Calculated properties

Crystal & Space group & System & experimental value & Method & Remark & Result \\
\hline
cubic MgCo$_6$GaC$_2$ & No. 225 & neutral antisite Co on the Mg sublattice, 40-atom supercell & - & PBEsol & - & density of states within about 0.4 eV of the Fermi level 0.878 states/eV per atom; spin polarisation near the Fermi level -23.31 %; largest spin moment on one atom 2.229 μB \\
tetragonal SrCa$_2$LaNi & No. 123 & neutral Ca vacancy, 30-atom supercell & - & HSE06 & - & density of states within about 0.4 eV of the Fermi level 0.721 states/eV per atom \\
trigonal Mg$_3$Nb$_6$O$_{11}$ & No. 164 & Br substituting for O (next to 1 Mg and 3 Nb), 1-in-22 replacement & - & PBEsol & doubtful & net spin moment of the cell 0.143 μB; largest spin moment on one atom 0.019 μB \\
cubic MgO & No. 225 & Nb substituting for Mg, doped with 6.25% niobium & undoped MgO (rocksalt, Fm-3m): band gap 7.77 eV (300 K) & HSEsol & - & theoretical widest gap near the Fermi level 4.248 eV; theoretical gap between filled and empty levels 1.877 eV; net spin moment of the cell 3 μB; largest spin moment on one atom 1.675 μB \\
In4SnTe5 & I4/mmm & (100) surface, 8.8 Å film & - & r2SCAN+SOC & doubtful: it includes the strain energy of another functional's geometry & surface energy 0.24 J/m2 \\
(110) monoclinic Tl$_2$Se$_5$ surface & No. 12 & 12.3 Å thick film & - & BEEF-vdW & - & theoretical smallest direct gap 0.955 eV \\
orthorhombic Cd$_6$Hg$_2$PS$_7$ & No. 38 & closely spaced impurity pair & - & r2SCAN+D3(BJ)-ATM & doubtful: the moment doesn't fit the electron count, so bands are partly filled on this k-mesh & theoretical widest gap near the Fermi level 0.325 eV; theoretical gap between filled and empty levels 0.000 eV \\
Mn4SnO8 & C2/m & neutral O vacancy (site 1 of 3), 26-atom cell, from the pure elements & - & LDA & not the ground state; doubtful: it includes the strain energy of another functional's geometry & formation energy 3.76 eV \\
(001) monoclinic Co$_6$Cu surface & No. 12 & 14.7 Å thick film & - & PBEsol & - & surface energy 3.01 J/m2 \\
tetragonal VNi$_6$Si & No. 123 & neutral vanadium vacancy, 32-atom supercell, referenced to the pure elements & - & PBEsol & - & formation energy 1.93 eV \\
trigonal AgInSe$_2$ & No. 156 & Cl substituting for Se (next to 3 Ag and 1 In), 1-in-18 replacement & - & r2SCAN & - & lattice constant a 4.332 Å; lattice constant c 7.045 Å; mean distance from the doped site to its 4 nearest neighbours 2.768 Å; change in volume per atom 0.843 % \\
LiAlH4 & I41/a & (001) surface, 10.4 Å film & - & HSEsol & - & theoretical band gap 5.21 eV \\
(110) tetragonal Ru$_4$FeAl$_5$ surface & No. 123 & 6.3 Å thick film & - & r2SCAN & doubtful & work function 4.79 eV \\
monoclinic Cu$_2$In$_2$SeS$_3$ & No. 5 & - & - & r2SCAN & - & formation energy -0.63 eV/atom \\
ZnWF6 & R-3 & Nb substituting for W, 1 in 4 & - & PBEsol & - & density of states within about 0.4 eV of the Fermi level 1.004 states/eV per atom \\
orthorhombic Mn$_2$PtAg & No. 22 & - & - & r2SCAN & - & bulk modulus 126 GPa \\
(100) orthorhombic AlBiO$_4$ surface & No. 65 & 6.5 Å thick film & - & HISS+SOC & - & theoretical band gap 0.91 eV \\
(001) tetragonal WPd$_4$ surface & No. 87 & 7.6 Å thick film & - & r2SCAN+SOC & - & work function 4.87 eV \\
(100) triclinic V$_2$AgO$_6$ surface & No. 2 & 3.5 Å thick film & - & r2SCAN & - & electron affinity 6.40 eV \\
TaSe2 & R-3m & sheet, 3 layers & - & LDA+SOC & - & density of states within about 0.2 eV of the Fermi level 0.590 states/eV per atom \\
HfCoGe & Pnma & (100) surface, 16.0 Å film & - & r2SCAN & - & work function 4.78 eV \\
tetragonal TiPd$_9$Al$_2$ & No. 123 & neutral Ti vacancy, 48-atom supercell, referenced to the pure elements & - & PBEsol & doubtful & formation energy 4.42 eV \\
Rb2NaCuF6 & Fm-3m & Cd substituting for Cu, 1 in 4 & - & WC & doubtful: the moment doesn't fit the electron count, so bands are partly filled on this k-mesh & net spin moment of the cell 6.507 μB; largest spin moment on one atom 0.998 μB \\
monoclinic Zr$_2$NbTe$_6$ & No. 12 & - & - & r2SCAN+D3(BJ) & - & theoretical band gap 0.00 eV \\
χ-WCo$_3$ & - & Nb substituting for W, 1-in-6 replacement & - & r2SCAN+rVV10 & - & substitution energy -0.59 eV \\
(010) monoclinic In$_5$As$_2$Sb$_3$ surface & No. 8 & 4.5 Å thick film & - & PBEsol & - & electron affinity 3.74 eV \\
monoclinic LuBiO$_4$ & No. 15 & - & - & HSE06 & - & theoretical widest gap near the Fermi level 3.188 eV; theoretical gap between filled and empty levels 2.290 eV \\
cubic Rb$_2$MgMnF$_6$ & No. 225 & - & - & HSEsol & - & theoretical widest gap near the Fermi level 5.718 eV; theoretical gap between filled and empty levels 5.718 eV; largest spin moment on one atom 4.451 μB \\
rhombohedral CsNaTlBi & No. 160 & neutral Tl self-interstitial, 32-atom supercell, referenced to the pure elements & - & r2SCAN+D4 & doubtful: it includes the strain energy of another functional's geometry & formation energy 0.88 eV \\
LaRu2GeN & Cmcm & - & - & PBEsol & without LO-TO splitting & highest zone-center phonon frequency 821 cm-1 \\
rhombohedral Ta$_2$W$_3$Mo$_2$ & No. 166 & - & - & EAM (force field) & - & bulk modulus 257 GPa \\
Zr4CoAg & P4/mmm & neutral Ag vacancy, 24-atom cell, from the pure elements & - & r2SCAN+rVV10 & doubtful: it includes the strain energy of another functional's geometry & formation energy 1.65 eV \\